With DFT (r2SCAN), we obtain for Eu2STe (P4/mmm) a net spin moment of 3.50 μB per atom.
With DFT (PBE), we obtain for CoNi2Cu (C2/m) (+2% (001) biaxial strain) a net spin moment of 0.69 μB per atom.